cubic Cs₃BiF₆ (Fm3̄m) by HSE => computed minimum direct energy gap 6.02 eV, mass per unit volume 4.56 g/cm3, energy relative to competing phases 41 meV/atom